Calculated properties

Sr2PtP2 [Immm] | r2SCAN+rVV10 | density 6.31 g/cm³ | cohesive energy 4.63 eV/atom | states at Fermi level 0.049 per eV per atom